First-principles data

optB86b-vdW+U run on MoTlOI₄ (#5) (remark: not the ground state) finished: net magnetic moment μ = 0.14 μB per atom